First-principles data

At the SevenNet-l3i5 (machine-learned potential) level, Au2AgIn [P3m1] shows a lowest optical phonon at the zone centre (negative if imaginary) of 37.85 cm⁻¹.

According to DFT (PBEsol), a sheet of BiSbSeTe2 has a mean electron mass of 0.09 electron masses.